Calculated properties

## RhCo3 (Cmmm), under biaxial strain of -0.8% in the (010) plane
revPBE results
net magnetic moment: 1.46 μB/atom

## Cr6Ni16Ge7 (I-42m)
GGA-PBE results
net magnetic moment: 0.00 μB/atom

## vanadium diselenide (VSe2), sheet, uniaxial strain ε_xx = +1%, x ∥ shortest lattice vector
optB88-vdW results
remark: not the ground state; doubtful
net magnetic moment: 0.14 μB/atom

## Fe3Co2Mn (P-3m1), +1.5% biaxial strain in (0001), no Poisson relaxation
GGA-PBEsol results
net magnetic moment: 2.12 μB/atom

## Mn2FePtNi4 (Pmm2), under biaxial strain of +3% in the (010) plane
GGA-PBEsol results
net magnetic moment: 1.29 μB/atom

## La2MnCoPb2 (P-4m2)
r²SCAN results
net magnetic moment: 0.98 μB/atom

## WVSe4, sheet
GGA-PBEsol results
net magnetic moment: 0.12 μB/atom

## Ni2Cu (I4/mmm)
r2SCAN+rVV10 results
net magnetic moment: 0.44 μB/atom

## Ba2RuTaO6 (P4/mmm)
RPBE results
net magnetic moment: 0.10 μB/atom

## ZrTi3VN5 (I4mm)
GGA-PBE results
net magnetic moment: 0.07 μB/atom

## Ni2MnGa (Fm-3m)
GGA-PBEsol results
net magnetic moment: 0.99 μB/atom
experiment: saturation moment per atom = 1.05 μB

## Fe2Co5Ni (P4/mmm)
MS2 results
net magnetic moment: 1.84 μB/atom

## SrLaCoO4 (Cmcm)
GGA-PBE results
net magnetic moment: 0.16 μB/atom

## WVSeTe3 (P3m1), +2.4% biaxial strain in (0001), no Poisson relaxation
r²SCAN results
net magnetic moment: 0.17 μB/atom

## VCl3 (R-3), +1% biaxial strain in the (0001) plane
r²SCAN results
remark: not the ground state
net magnetic moment: 0.00 μB/atom

## vanadium dioxide (VO2) (I4/m)
r²SCAN results
net magnetic moment: 0.33 μB/atom